crystal	symmetry	functional	result
CrLaSbO6	#9	r²SCAN+U and HSE06	elastic constant C44 56.5 GPa; elastic constant C55 52.4 GPa; elastic constant C66 71.0 GPa; elastic constant C15 -26.0 GPa; elastic constant C25 27.5 GPa; elastic constant C35 2.8 GPa
ordered AgTe0.5S1.5	#9	r2SCAN	elastic constant C46 5.2 GPa
GaCuGeS4	#82	r2SCAN	elastic constant C16 0.9 GPa
TaO(PO4)	Cc	r2SCAN	elastic constant C11 319 GPa; elastic constant C12 68.3 GPa; elastic constant C13 124 GPa; elastic constant C22 59.3 GPa; elastic constant C23 18.7 GPa; elastic constant C33 208 GPa
HgCu2SiTe2S2	#5	r2SCAN	elastic constant C11 100 GPa; elastic constant C12 52.9 GPa; elastic constant C13 40.7 GPa; elastic constant C22 87.7 GPa; elastic constant C23 52.8 GPa; elastic constant C33 92.4 GPa
La2Hf2O7	P21	r2SCAN	elastic constant C11 291 GPa; elastic constant C12 120 GPa; elastic constant C13 75.6 GPa; elastic constant C22 269 GPa; elastic constant C23 70.3 GPa; elastic constant C33 179 GPa
ordered Mg0.5Hg0.5SiAs2	#82	r2SCAN	elastic constant C11 102 GPa; elastic constant C12 49.7 GPa; elastic constant C13 53.9 GPa; elastic constant C33 86.7 GPa; elastic constant C44 45.7 GPa; elastic constant C66 42.2 GPa
VKP2S7	#5	r²SCAN and HSE06	elastic constant C44 4.5 GPa; elastic constant C55 6.2 GPa; elastic constant C66 17.4 GPa; elastic constant C15 4.1 GPa; elastic constant C25 -2.4 GPa; elastic constant C35 0.4 GPa